Relaxed structures from a DFT study of Ni on Al's site in ScAl7N8 (Cm)

They can include metastable forms and reference structures, such as a clean host or a free molecule. Learned potentials proposed many of the starting structures, and made any amorphous part.

A periodic cell (Al27N32NiSc4, charge +2, net moment 1 μB), relaxed in DD-RSH-CAM with forces of up to 0.13 eV/Å left:
64
Lattice="-5.0116 6.3218 5.4805 5.0116 6.3218 -5.4805 -5.0257 6.3218 -5.484" pbc="T T T"
Al 0.016 11.054 -8.2
N -0.626 9.486 -7.399
Al -2.516 9.472 -7.321
Al -2.434 12.642 -7.294
N -0.53 12.642 -7.299
N 2.056 6.32 -5.47
Al -4.992 9.48 -5.46
N -3.014 9.465 -5.462
Sc -0.019 9.462 -5.479
N 2.037 9.475 -5.481
Sc -5.031 12.642 -5.455
N -2.962 12.642 -5.478
Al -4.992 15.804 -5.461
N -3.014 15.819 -5.462
N -0.598 7.721 -4.46
Al -2.539 7.867 -4.525
N -5.598 7.979 -4.501
Al 2.572 7.974 -4.497
N -5.617 10.955 -4.507
Al -2.462 11.074 -4.55
N -0.578 11.135 -4.504
Al -2.462 14.209 -4.55
N -5.618 14.33 -4.507
N -5.598 17.305 -4.501
Al -4.981 10.996 -2.772
Al -4.981 14.288 -2.772
N -3.085 4.733 -2.722
Al 0.054 4.777 -2.664
N 1.943 4.75 -2.716
Al -4.996 7.908 -2.72
N -3.085 7.907 -2.723
Al 0.054 7.863 -2.665
N 1.943 7.89 -2.716
N -3.084 11.039 -2.742
Al 0.022 11.068 -2.743
N -3.084 14.245 -2.742
N -0.625 6.32 -1.901
N -5.637 9.476 -1.919
Al -7.494 12.642 -1.856
N -5.542 12.642 -1.893
Al -2.522 12.642 -1.939
N -0.65 12.642 -1.933
Al -2.447 3.164 -1.829
N -0.527 3.164 -1.83
Al -2.517 6.32 -1.826
Al -7.528 9.49 -1.841
Al -2.447 9.477 -1.829
N -0.527 9.476 -1.831
Ni -5.038 12.642 -0.092
Al -4.98 6.32 0.029
N -3.032 6.32 0.021
Sc -5.03 9.501 0.001
N -2.975 9.487 -0.001
N -7.966 12.642 -0.022
Al -2.477 4.729 0.939
Al -2.477 7.911 0.939
N -5.589 7.828 0.976
Al -2.44 10.988 0.983
Al -7.552 11.095 0.956
N -5.611 11.241 1.022
Al -4.99 7.894 2.738
N -3.079 4.751 2.756
N -3.079 7.889 2.756
Sc -5.002 6.32 5.468

A periodic cell (Al27N32NiSc4, net moment 3 μB), relaxed in DD-RSH-CAM:
64
Lattice="-5.0116 6.3218 5.4805 5.0116 6.3218 -5.4805 -5.0257 6.3218 -5.484" pbc="T T T"
Al 0.018 11.042 -8.215
N -0.636 9.482 -7.415
Al -2.522 9.478 -7.326
Al -2.446 12.642 -7.308
N -0.533 12.642 -7.306
Al -2.522 15.806 -7.326
N 2.033 6.32 -5.466
Al -4.994 9.481 -5.454
N -3.04 9.482 -5.468
Sc -0.011 9.476 -5.486
N 2.055 9.479 -5.48
Sc -5.028 12.642 -5.479
N -2.961 12.642 -5.484
Al -4.994 15.803 -5.454
N -3.04 15.802 -5.468
Ni 0.019 6.32 -5.45
N -0.605 7.829 -4.474
Al -2.488 7.885 -4.536
Al 2.558 7.92 -4.534
N -5.598 7.993 -4.495
N -5.607 10.97 -4.503
Al -2.468 11.077 -4.542
N -0.585 11.147 -4.503
Al -2.468 14.207 -4.542
N -5.607 14.314 -4.503
N -5.598 17.291 -4.495
N -3.085 4.726 -2.72
Al 0.028 4.759 -2.721
N 1.937 4.752 -2.724
Al -4.993 7.921 -2.735
N -3.085 7.914 -2.72
Al 0.028 7.881 -2.721
N 1.937 7.888 -2.724
Al -4.994 11.036 -2.744
N -3.082 11.047 -2.731
Al 0.025 11.082 -2.741
Al -4.994 14.248 -2.744
N -3.082 14.237 -2.731
N -0.625 6.32 -1.924
N -5.648 9.48 -1.934
N -5.557 12.642 -1.868
Al -2.509 12.642 -1.851
N -0.624 12.642 -1.944
Al -2.44 3.157 -1.825
N -0.526 3.155 -1.822
Al -2.513 6.32 -1.84
Al -2.44 9.483 -1.825
N -0.526 9.485 -1.822
Al -7.466 12.642 -1.832
Al -4.988 6.32 0.028
N -3.033 6.32 0.018
Sc -5.023 9.486 -0.006
N -2.956 9.483 0
N -7.983 12.642 -0.004
Sc -0.02 12.642 -0.006
Al -2.463 4.723 0.943
Al -2.464 7.918 0.943
Al -2.454 11.042 0.947
Al -7.5 11.077 0.945
N -5.597 7.816 0.978
N -5.616 11.133 1.006
Al -4.986 7.88 2.74
N -3.079 4.751 2.752
N -3.079 7.889 2.752

A periodic cell (Al27N32NiSc4, charge -1, net moment 2 μB), relaxed in DD-RSH-CAM with forces of up to 0.12 eV/Å left:
64
Lattice="-5.0116 6.3218 5.4805 5.0116 6.3218 -5.4805 -5.0257 6.3218 -5.484" pbc="T T T"
Al 0.013 11.037 -8.202
N -0.64 9.472 -7.415
Al -2.522 9.479 -7.329
Al -2.453 12.642 -7.306
N -0.541 12.642 -7.3
Al -2.524 15.804 -7.329
N 2.16 6.32 -5.473
Al -4.991 9.471 -5.454
N -3.044 9.487 -5.473
Sc -0.016 9.458 -5.473
N 2.057 9.472 -5.479
Sc -5.029 12.642 -5.466
N -2.962 12.642 -5.479
Al -4.991 15.813 -5.456
N -3.045 15.798 -5.473
Al -2.478 7.889 -4.522
Al 2.564 7.907 -4.536
N -5.582 7.995 -4.48
N -5.609 10.954 -4.525
Al -2.462 11.073 -4.542
N -0.583 11.149 -4.51
Al -2.462 14.211 -4.542
N -5.61 14.33 -4.525
N -5.582 17.288 -4.481
N -0.636 7.904 -4.416
Al -5.003 11.038 -2.765
Al -5.002 14.245 -2.765
N -3.098 4.728 -2.7
Al 0.018 4.755 -2.72
N 1.936 4.755 -2.719
Al -4.999 7.925 -2.72
N -3.098 7.912 -2.7
Al 0.017 7.886 -2.72
N 1.936 7.885 -2.719
N -3.083 11.046 -2.735
Al 0.023 11.076 -2.748
N -3.083 14.238 -2.735
N -5.585 12.642 -1.999
N -0.603 12.642 -1.962
N -0.623 6.32 -1.902
N -5.653 9.49 -1.933
N -0.526 3.141 -1.805
Al -2.439 3.154 -1.822
Al -2.509 6.32 -1.832
Al -2.44 9.486 -1.822
N -0.527 9.499 -1.807
Al -7.463 12.642 -1.849
Al -2.493 12.642 -1.847
Al -4.988 6.321 0.026
N -3.034 6.32 0.025
Sc -5.029 9.504 0.008
N -2.955 9.49 0.002
N -7.983 12.642 -0.008
Ni -4.994 12.642 -0.015
Sc -0.043 12.642 -0.005
Al -2.463 4.714 0.942
Al -2.464 7.926 0.941
Al -2.447 11.056 0.944
N -5.595 7.813 0.971
Al -7.489 11.074 0.959
N -5.647 11.059 1.064
N -3.088 4.743 2.746
Al -4.988 7.887 2.732
N -3.088 7.897 2.746

A periodic cell (Al27N32NiSc4, charge -2, net moment 1 μB), relaxed in DD-RSH-CAM with forces of up to 0.13 eV/Å left:
64
Lattice="-5.0116 6.3218 5.4805 5.0116 6.3218 -5.4805 -5.0257 6.3218 -5.484" pbc="T T T"
Al 0.018 11.034 -8.191
N -0.654 9.474 -7.42
Al -2.529 9.478 -7.327
Al -2.456 12.642 -7.305
N -0.546 12.642 -7.299
Al -2.528 15.806 -7.327
N 2.317 6.32 -5.476
Sc -0.014 9.385 -5.48
Al -4.99 9.47 -5.452
N -3.057 9.488 -5.478
N 2.066 9.469 -5.474
N -2.955 12.642 -5.476
Al -4.99 15.814 -5.451
N -3.057 15.796 -5.478
Sc -5.024 12.642 -5.441
Al -2.498 7.874 -4.526
Al 2.579 7.908 -4.539
N -5.568 8.01 -4.462
N -5.609 10.947 -4.523
Al -2.452 11.06 -4.549
N -0.574 11.128 -4.534
Al -2.452 14.224 -4.549
N -5.61 14.337 -4.523
N -5.568 17.274 -4.462
N -0.688 7.925 -4.367
Al 0.025 11.069 -2.767
N -3.101 4.731 -2.683
Al 0.011 4.757 -2.715
N 1.937 4.758 -2.72
Al -4.993 7.928 -2.711
N -3.101 7.91 -2.683
Al 0.011 7.883 -2.715
N 1.937 7.883 -2.72
N -3.077 11.042 -2.743
Al -5.009 11.05 -2.748
Al -5.009 14.234 -2.748
N -3.077 14.242 -2.743
N -5.619 12.642 -2.063
N -0.6 12.642 -2.01
N -0.623 6.32 -1.879
N -5.664 9.488 -1.94
Al -2.492 12.642 -1.852
N -0.528 3.134 -1.797
Al -2.438 3.152 -1.817
Al -2.509 6.32 -1.82
Al -2.437 9.489 -1.818
N -0.526 9.506 -1.796
Al -7.465 12.642 -1.839
Ni -4.884 12.642 -0.076
Al -4.99 6.32 0.028
N -3.035 6.32 0.032
N -2.946 9.493 0.006
Sc -5.026 9.577 0.001
N -8.043 12.642 -0.011
Sc -0.126 12.642 -0.021
Al -2.462 4.711 0.944
N -5.586 7.834 0.946
Al -2.462 7.93 0.944
Al -2.433 11.054 0.941
Al -7.509 11.088 0.955
N -5.7 11.037 1.114
N -3.093 4.735 2.741
Al -4.987 7.893 2.714
N -3.093 7.905 2.741

A periodic cell (Al27N32NiSc4, charge +5), relaxed in DD-RSH-CAM with forces of up to 0.42 eV/Å left:
64
Lattice="-5.0116 6.3218 5.4805 5.0116 6.3218 -5.4805 -5.0257 6.3218 -5.484" pbc="T T T"
Al 0.045 11.04 -8.042
N -0.671 9.448 -7.391
Al -2.432 12.646 -7.269
N -0.555 12.62 -7.266
Al -2.536 15.822 -7.28
Al -2.532 9.35 -7.229
N 2.022 9.448 -5.477
N -3.017 12.63 -5.472
N -3.034 15.802 -5.464
N 2.011 6.399 -5.399
N -3.092 9.434 -5.448
Sc -0.062 9.411 -5.425
Al -4.998 9.454 -5.421
Al -0.004 12.637 -5.441
Sc -5.092 12.661 -5.376
Al -2.504 11.025 -4.605
Al -2.482 14.216 -4.603
N -5.66 10.913 -4.529
N -0.633 11.132 -4.517
N -5.714 14.39 -4.503
N -5.338 17.308 -4.476
Al -2.568 7.934 -4.403
N -5.562 7.963 -4.439
N -0.731 7.794 -4.344
Al 2.713 8.299 -4.262
Al -5.03 10.981 -2.785
N -3.117 10.996 -2.772
Al -0.01 11.008 -2.77
Al -5.053 14.228 -2.764
N -3.121 14.228 -2.783
N -3.074 4.698 -2.66
N 1.981 4.685 -2.7
Al 0.011 7.844 -2.678
N 1.93 7.887 -2.668
Al -4.98 7.878 -2.632
N -3.115 7.888 -2.631
Al 0.183 4.708 -2.316
Al -2.404 12.609 -2.35
N -5.705 12.558 -2.05
Al -7.565 12.576 -2.011
N -0.637 12.63 -1.977
N -0.599 6.257 -1.882
N -5.652 9.461 -1.869
Al -2.457 3.112 -1.812
N -0.541 3.107 -1.82
Al -2.501 6.298 -1.812
Al -2.464 9.472 -1.797
N -0.556 9.457 -1.813
Ni -5.866 12.782 -0.156
Al 0.046 9.406 -0.05
N -3.068 6.294 0.01
N -3.018 9.524 0.043
Sc -5.098 9.597 0.031
N -7.848 12.618 -0.021
N -4.087 12.658 -0.029
Al -2.514 4.735 0.908
N -5.606 7.883 0.93
Al -2.562 7.853 0.91
Al -8.134 11.032 0.993
Al -2.101 10.508 1.268
N -3.142 4.67 2.712
Al -4.997 7.889 2.691
N -3.13 7.872 2.731
Sc -5.002 6.398 5.405

A periodic cell (Al27N32NiSc4, charge +5, net moment 2 μB), relaxed in DD-RSH-CAM with forces of up to 0.48 eV/Å left:
64
Lattice="-5.0116 6.3218 5.4805 5.0116 6.3218 -5.4805 -5.0257 6.3218 -5.484" pbc="T T T"
Al 0.04 11.066 -8.038
N -0.695 9.474 -7.427
N -0.56 12.644 -7.267
Al -2.436 12.655 -7.279
Al -2.549 9.357 -7.217
Sc -0.055 9.424 -5.458
N 2.025 9.458 -5.493
N -3.017 12.637 -5.479
N -3.049 15.801 -5.479
N 2.077 6.412 -5.383
N -3.109 9.443 -5.446
Al -5.009 9.472 -5.41
Al -0.008 12.639 -5.442
Sc -5.092 12.678 -5.399
Al -2.508 11.029 -4.608
Al -2.483 14.228 -4.615
N -5.662 10.945 -4.524
N -0.636 11.136 -4.525
N -5.718 14.4 -4.512
N -5.332 17.302 -4.481
N -0.721 7.844 -4.398
Al -2.577 7.947 -4.413
N -5.571 7.99 -4.428
Al 2.697 8.298 -4.283
Al -5.036 11.022 -2.772
N -3.122 11.01 -2.773
Al -0.007 11.017 -2.78
Al -5.052 14.245 -2.769
N -3.123 14.246 -2.793
N -3.086 4.707 -2.664
N 1.979 4.679 -2.695
Al 0.007 7.86 -2.722
N 1.926 7.895 -2.681
Al -4.981 7.905 -2.633
N -3.113 7.901 -2.635
Al -2.409 12.626 -2.366
Al 0.186 4.71 -2.312
Al -7.57 12.596 -1.998
N -5.685 12.619 -2.022
N -0.644 12.634 -1.988
N -0.6 6.267 -1.918
N -5.645 9.491 -1.85
Al -2.456 3.125 -1.824
N -0.544 3.115 -1.818
Al -2.505 6.305 -1.825
Al -7.544 9.511 -1.807
Al -2.459 9.482 -1.806
N -0.558 9.462 -1.832
Sc -0.036 0.089 -0.068
Al 0.04 9.4 -0.078
Ni -5.9 12.722 -0.11
N -3.07 6.29 0
N -2.99 9.5 0.044
Sc -5.054 9.582 0.046
N -7.944 12.607 -0.003
N -3.858 12.165 0.219
Al -2.516 4.739 0.904
Al -2.562 7.833 0.903
N -5.606 7.885 0.933
Al -8.214 11.022 0.989
Al -2.056 10.419 1.321
N -3.135 4.688 2.708
Al -4.999 7.893 2.697
N -3.132 7.882 2.724

A periodic cell (Al27N32NiSc4, charge +1, net moment 2 μB), relaxed in DD-RSH-CAM:
64
Lattice="-5.0116 6.3218 5.4805 5.0116 6.3218 -5.4805 -5.0257 6.3218 -5.484" pbc="T T T"
Al -0.001 11.031 -8.209
N -0.633 9.467 -7.418
Al -2.505 9.456 -7.319
Al -2.433 12.644 -7.306
N -0.527 12.639 -7.302
N -2.975 6.32 -5.478
N 2.028 6.32 -5.467
Sc 4.99 6.334 -5.487
Ni 0.064 6.374 -5.491
N -3.037 9.48 -5.468
Sc -0.005 9.502 -5.493
N 2.061 9.481 -5.48
N -2.981 12.645 -5.492
Al -4.991 15.801 -5.462
N -3.021 15.808 -5.465
Al -4.987 9.476 -5.44
N -0.596 7.839 -4.492
Al -2.484 7.889 -4.537
Al 2.561 7.932 -4.528
N -5.601 7.998 -4.481
N -5.6 10.981 -4.508
Al -2.474 11.08 -4.543
N -0.589 11.164 -4.503
Al -2.471 14.2 -4.543
N -5.608 14.307 -4.52
N -5.587 17.293 -4.504
Al -4.989 14.246 -2.757
N -3.109 4.711 -2.714
Al 0.094 4.695 -2.65
N 1.962 4.737 -2.72
Al -4.99 7.919 -2.725
N -3.083 7.91 -2.724
Al 0.037 7.893 -2.747
N 1.937 7.884 -2.72
Al -4.983 11.035 -2.749
N -3.08 11.043 -2.731
Al 0.023 11.076 -2.742
N -3.079 14.231 -2.735
N -0.641 6.28 -2.01
Al -2.55 6.308 -1.858
N -5.633 9.485 -1.907
N -5.552 12.639 -1.861
Al -2.503 12.637 -1.866
N -0.623 12.636 -1.943
Al -2.445 3.147 -1.822
N -0.52 3.135 -1.813
Al -7.529 9.481 -1.849
Al -2.451 9.479 -1.825
N -0.53 9.468 -1.82
Al -7.469 12.633 -1.829
Al -4.978 6.328 0.025
N -3.015 6.321 0.006
Sc -0.022 6.32 -0.023
Sc -5.05 9.528 0.019
N -2.991 9.491 0.007
Al -2.462 4.723 0.945
Al -2.472 7.917 0.942
Al -2.438 11.039 0.945
N -5.587 7.84 0.964
Al -7.594 11.08 0.959
N -5.66 11.226 1.103
Al -4.98 7.864 2.739
N -3.077 4.745 2.755
N -3.076 7.878 2.753

A periodic cell (Al27N32NiSc4, charge +3, net moment 2 μB), relaxed in DD-RSH-CAM with forces of up to 0.11 eV/Å left:
64
Lattice="-5.0116 6.3218 5.4805 5.0116 6.3218 -5.4805 -5.0257 6.3218 -5.484" pbc="T T T"
Al -0.012 11.036 -8.071
N -0.652 9.446 -7.38
Al -2.509 9.39 -7.27
N -0.555 12.643 -7.273
Al -2.436 12.66 -7.263
Al -2.532 15.805 -7.315
N 2.044 9.432 -5.483
N -3.108 9.473 -5.461
N -3.008 12.647 -5.473
N -3.065 15.781 -5.478
Sc -0.033 9.45 -5.438
Al -5.027 9.465 -5.415
Sc -5.08 12.651 -5.418
Al -2.496 11.069 -4.56
Al -2.468 14.214 -4.561
N -5.611 7.974 -4.453
N -5.646 10.938 -4.516
N -0.618 11.169 -4.521
N -5.653 14.334 -4.501
N -5.362 17.306 -4.486
N -0.73 7.898 -4.383
Al -2.57 7.96 -4.441
Al 2.576 7.999 -4.444
Al -5.021 11.029 -2.767
Al -0.018 11.046 -2.766
Al -5.027 14.231 -2.751
N -3.112 4.705 -2.667
N 2.009 4.702 -2.699
Al -5.014 7.914 -2.663
N -3.134 7.897 -2.663
Al 0.011 7.867 -2.721
N 1.926 7.871 -2.7
N -3.107 11.024 -2.735
N -3.102 14.222 -2.743
Al 0.205 4.727 -2.354
Al -7.558 12.602 -1.979
N -5.687 12.617 -2.03
Al -2.487 12.62 -2.008
N -0.638 12.653 -1.979
N -0.614 6.265 -1.939
N -5.64 9.498 -1.851
Al -2.468 3.127 -1.82
N -0.547 3.14 -1.837
Al -2.523 6.305 -1.828
Al -2.457 9.466 -1.824
N -0.555 9.467 -1.82
Sc -0.027 0.079 -0.07
Ni -5.787 12.741 -0.095
N -3.037 6.298 0.019
Al -4.993 6.351 0.041
Al -0.004 9.399 -0.035
N -2.93 9.474 0.023
Sc -4.975 9.649 0.02
N -7.926 12.61 0.002
N -2.886 12.542 0.061
N -4.039 12.009 0.23
Al -2.498 4.698 0.929
N -5.583 7.932 0.921
Al -2.499 7.88 0.939
Al -8.203 11.014 0.977
Al -2.263 10.861 1.055
N -3.138 4.694 2.726
Al -5.005 7.892 2.691
N -3.13 7.884 2.738

A periodic cell (Al27N32NiSc4, charge +2, net moment 3 μB), relaxed in DD-RSH-CAM with forces of up to 0.16 eV/Å left:
64
Lattice="-5.0116 6.3218 5.4805 5.0116 6.3218 -5.4805 -5.0257 6.3218 -5.484" pbc="T T T"
Al -0.003 11.033 -8.202
N -0.632 9.464 -7.415
Al -2.508 9.457 -7.316
Al -2.426 12.642 -7.299
N -0.521 12.642 -7.297
N -2.814 6.32 -5.476
Ni -0.446 6.32 -5.455
N 2.196 6.32 -5.461
Al -4.987 9.481 -5.454
N -3.04 9.481 -5.468
Sc -0.001 9.474 -5.49
N 2.061 9.475 -5.472
N -3.004 12.642 -5.494
Al -4.986 15.803 -5.454
N -3.04 15.804 -5.468
Al -2.474 11.079 -4.551
Al -2.474 14.205 -4.551
Al -2.527 7.939 -4.49
N -5.567 7.971 -4.505
Al 2.597 7.962 -4.509
N -5.596 10.987 -4.523
N -0.587 11.143 -4.509
N -5.596 14.297 -4.523
N -5.567 17.313 -4.505
N -0.635 7.853 -4.403
Al -4.976 11.041 -2.756
Al -4.976 14.243 -2.756
N -3.113 4.716 -2.702
Al 0.094 4.665 -2.716
N 1.962 4.744 -2.714
Al -5.014 7.929 -2.722
N -3.113 7.925 -2.702
N 1.962 7.896 -2.714
Al 0.094 7.975 -2.716
N -3.072 11.045 -2.737
Al 0.017 11.084 -2.744
N -3.072 14.239 -2.737
N -0.673 6.32 -2.074
N -5.644 9.499 -1.934
Al -7.465 12.642 -1.898
N -5.563 12.642 -1.907
Al -2.501 12.642 -1.901
N -0.615 12.642 -1.913
Al -2.441 3.149 -1.817
N -0.523 3.15 -1.809
Al -2.638 6.32 -1.847
Al -7.52 9.506 -1.836
Al -2.441 9.492 -1.817
N -0.523 9.49 -1.809
Al -4.987 6.32 0.036
N -3.008 6.32 0.012
Sc -0.033 6.32 -0.031
Sc -5.012 9.489 -0.01
N -2.951 9.487 0.009
Sc -9.944 12.642 -0.014
Al -2.461 4.721 0.943
Al -2.461 7.919 0.943
N -5.598 7.819 0.972
Al -7.538 11.024 0.991
Al -2.415 11 0.971
N -5.646 11.109 1.077
N -3.088 4.751 2.746
Al -4.994 7.878 2.737
N -3.088 7.89 2.745

A periodic cell (Al27N32NiSc4, charge +5, net moment 2 μB), relaxed in HSE06 with forces of up to 0.38 eV/Å left:
64
Lattice="-5.0116 6.3218 5.4805 5.0116 6.3218 -5.4805 -5.0257 6.3218 -5.484" pbc="T T T"
Al 0.048 11.065 -8.046
N -0.682 9.48 -7.412
N -0.555 12.641 -7.272
Al -2.434 12.653 -7.28
Al -2.544 9.373 -7.231
Sc -0.062 9.413 -5.454
N 2.015 9.464 -5.492
N -3.01 12.635 -5.48
N -3.043 15.795 -5.484
N 1.932 6.461 -5.398
N -3.095 9.445 -5.446
Al -5.008 9.474 -5.412
Sc -5.085 12.673 -5.397
Al -2.498 11.038 -4.597
Al -2.472 14.22 -4.609
N -5.654 10.948 -4.508
N -0.622 11.128 -4.526
N -5.712 14.39 -4.505
N -5.334 17.305 -4.489
N -0.711 7.784 -4.411
Al -2.573 7.936 -4.429
N -5.58 7.978 -4.445
Al 2.668 8.238 -4.329
Al -5.021 11.013 -2.761
N -3.115 11.013 -2.764
Al -0.003 11.019 -2.776
N -3.121 14.247 -2.783
Al -5.047 14.254 -2.761
N -3.072 4.71 -2.67
N 1.977 4.692 -2.706
N -3.111 7.897 -2.65
Al 0.021 7.851 -2.713
N 1.932 7.889 -2.691
Al -4.987 7.901 -2.641
Al 0.178 4.717 -2.326
Al -2.426 12.629 -2.305
Al -7.559 12.606 -1.981
N -5.672 12.617 -1.979
N -0.647 12.634 -1.976
N -0.599 6.273 -1.907
Al -2.457 3.129 -1.821
N -0.541 3.12 -1.814
Al -2.503 6.309 -1.82
Al -7.533 9.505 -1.821
N -5.634 9.485 -1.848
Al -2.463 9.476 -1.81
N -0.555 9.452 -1.843
Sc -0.013 0.082 -0.07
Al 0.046 9.398 -0.076
Ni -5.857 12.654 -0.077
Al -5.01 6.319 0.034
N -3.066 6.294 0.003
N -2.995 9.503 0.033
N -7.904 12.61 -0.011
Sc -5.063 9.613 0.055
N -4.028 12.202 0.177
Al -2.515 4.737 0.915
Al -2.564 7.844 0.909
N -5.595 7.891 0.932
Al -8.164 11.02 0.983
Al -2.081 10.478 1.278
N -3.128 4.699 2.721
Al -5.002 7.894 2.7
N -3.13 7.884 2.734

A periodic cell (Al27N32NiSc4, charge +2, net moment 3 μB), relaxed in HSE06 with forces of up to 0.16 eV/Å left:
64
Lattice="-5.0116 6.3218 5.4805 5.0116 6.3218 -5.4805 -5.0257 6.3218 -5.484" pbc="T T T"
Al -0.001 11.037 -8.202
N -0.631 9.467 -7.413
Al -2.508 9.462 -7.312
Al -2.424 12.642 -7.301
N -0.518 12.642 -7.293
N -2.799 6.32 -5.474
Ni -0.454 6.32 -5.453
N 2.159 6.32 -5.464
Al -4.991 9.485 -5.456
N -3.046 9.487 -5.466
Sc 0 9.472 -5.492
N 2.061 9.476 -5.47
N -3.002 12.642 -5.497
Al -4.991 15.799 -5.456
N -3.047 15.797 -5.466
Al -2.522 7.947 -4.493
Al 2.585 7.949 -4.516
N -5.571 7.97 -4.508
N -5.597 10.993 -4.518
Al -2.475 11.083 -4.55
N -0.585 11.142 -4.507
Al -2.475 14.201 -4.55
N -5.597 14.291 -4.518
N -5.571 17.315 -4.508
N -0.635 7.859 -4.415
Al -4.969 11.035 -2.752
Al -4.969 14.249 -2.752
N -3.109 4.714 -2.705
Al 0.097 4.674 -2.722
N 1.967 4.745 -2.714
Al -5.013 7.925 -2.722
N -3.109 7.927 -2.704
N 1.967 7.895 -2.714
Al 0.097 7.966 -2.722
N -3.068 11.047 -2.734
Al 0.019 11.082 -2.741
N -3.068 14.237 -2.734
N -0.673 6.32 -2.073
N -5.642 9.495 -1.933
Al -7.47 12.642 -1.896
N -5.564 12.642 -1.902
Al -2.504 12.642 -1.888
N -0.613 12.642 -1.906
Al -2.442 3.148 -1.815
N -0.522 3.155 -1.813
Al -2.628 6.32 -1.847
Al -7.519 9.5 -1.831
Al -2.442 9.492 -1.815
N -0.522 9.486 -1.813
Al -4.984 6.32 0.037
N -3.008 6.32 0.012
Sc -0.032 6.32 -0.044
Sc -5.012 9.49 -0.011
N -2.951 9.486 0.01
Sc -9.942 12.642 -0.012
Al -2.465 4.723 0.944
Al -2.466 7.918 0.944
N -5.596 7.82 0.974
Al -7.533 11.016 0.988
Al -2.426 11.012 0.964
N -5.646 11.103 1.065
Al -4.992 7.881 2.74
N -3.085 4.749 2.75
N -3.085 7.891 2.75

A periodic cell (Al27N32NiSc4, charge +1, net moment 2 μB), relaxed in HSE06:
64
Lattice="-5.0116 6.3218 5.4805 5.0116 6.3218 -5.4805 -5.0257 6.3218 -5.484" pbc="T T T"
Al 0.012 11.049 -8.192
N -0.635 9.477 -7.408
Al -2.521 9.477 -7.322
Al -2.442 12.642 -7.3
N -0.535 12.642 -7.297
N 2.227 6.32 -5.47
Al -4.998 9.484 -5.466
N -3.054 9.489 -5.471
Sc 0.005 9.461 -5.484
N 2.067 9.467 -5.476
Sc -5.037 12.642 -5.47
N -2.969 12.642 -5.484
Al -4.998 15.8 -5.466
N -3.054 15.795 -5.471
Al -2.468 11.08 -4.551
Al -2.468 14.204 -4.551
Al 2.593 7.945 -4.511
N -5.555 7.962 -4.506
Al -2.518 7.954 -4.49
N -5.612 10.96 -4.506
N -0.583 11.138 -4.51
N -5.612 14.324 -4.506
N -5.555 17.322 -4.506
N -0.641 7.849 -4.438
Al -4.981 11.025 -2.755
Al -4.981 14.259 -2.755
N -3.098 4.722 -2.7
Al 0.05 4.764 -2.704
N 1.952 4.753 -2.725
Al -5 7.913 -2.712
N -3.098 7.918 -2.7
Al 0.05 7.876 -2.704
N 1.952 7.887 -2.725
N -3.073 11.045 -2.734
Al 0.016 11.065 -2.747
N -3.073 14.24 -2.734
N -0.618 6.32 -1.924
N -5.647 9.485 -1.927
Al -7.479 12.642 -1.929
N -5.58 12.642 -1.936
Al -2.499 12.642 -1.891
N -0.604 12.642 -1.919
Al -2.435 3.154 -1.819
N -0.523 3.162 -1.824
Al -2.51 6.32 -1.833
Al -7.532 9.485 -1.842
Al -2.435 9.486 -1.819
N -0.523 9.479 -1.824
Al -4.983 6.32 0.027
N -3.028 6.32 0.019
Sc -5.007 9.501 -0.004
N -2.944 9.495 0.004
Sc -9.933 12.642 -0.021
N -7.801 12.642 -0.014
Ni -5.577 12.642 -0.002
Al -2.468 4.723 0.935
Al -2.468 7.918 0.935
N -5.595 7.824 0.97
Al -7.529 11.008 0.991
Al -2.418 11.017 0.969
N -5.653 11.114 1.043
N -3.093 4.741 2.744
Al -4.996 7.897 2.734
N -3.093 7.899 2.744

A periodic cell (Al27N32NiSc4, charge +1, net moment 2 μB), relaxed in DD-RSH-CAM:
64
Lattice="-5.0116 6.3218 5.4805 5.0116 6.3218 -5.4805 -5.0257 6.3218 -5.484" pbc="T T T"
Al 0.015 11.047 -8.196
N -0.637 9.477 -7.41
Al -2.521 9.476 -7.323
Al -2.441 12.642 -7.302
N -0.533 12.642 -7.297
Ni -0.576 6.32 -5.477
N 2.244 6.32 -5.467
Al -4.997 9.487 -5.465
N -3.052 9.49 -5.471
Sc 0.004 9.471 -5.486
N 2.067 9.469 -5.476
N -2.969 12.642 -5.486
Al -4.997 15.797 -5.465
N -3.052 15.794 -5.471
Al -2.468 11.082 -4.552
Al -2.468 14.202 -4.552
N -5.556 7.968 -4.504
Al -2.518 7.955 -4.489
Al 2.602 7.958 -4.504
N -5.611 10.961 -4.506
N -0.586 11.143 -4.505
N -5.61 14.323 -4.506
N -5.556 17.317 -4.504
N -0.639 7.852 -4.445
Al -4.986 11.028 -2.755
Al -4.986 14.256 -2.755
N -3.096 4.721 -2.698
Al 0.044 4.761 -2.71
N 1.949 4.752 -2.725
Al -4.997 7.916 -2.715
N -3.096 7.919 -2.698
Al 0.044 7.879 -2.71
N 1.948 7.889 -2.725
N -3.076 11.049 -2.735
Al 0.018 11.067 -2.746
N -3.076 14.235 -2.735
N -0.619 6.32 -1.928
N -5.648 9.485 -1.93
Al -7.484 12.642 -1.925
N -5.582 12.642 -1.923
Al -2.489 12.642 -1.901
N -0.602 12.642 -1.92
Al -2.434 3.15 -1.818
N -0.524 3.161 -1.824
Al -2.509 6.32 -1.833
Al -7.532 9.487 -1.842
Al -2.434 9.49 -1.819
N -0.524 9.479 -1.824
Al -4.985 6.32 0.032
N -3.028 6.32 0.019
Sc -0.011 6.32 0.009
Sc -5.008 9.491 -0.005
N -2.944 9.494 0.004
Sc -9.942 12.642 -0.017
N -7.814 12.642 -0.01
Al -2.463 4.722 0.934
Al -2.463 7.919 0.934
N -5.598 7.82 0.975
Al -7.529 11.007 0.991
Al -2.409 11.004 0.976
N -5.65 11.11 1.036
N -3.091 4.742 2.741
Al -4.994 7.895 2.735
N -3.091 7.898 2.741
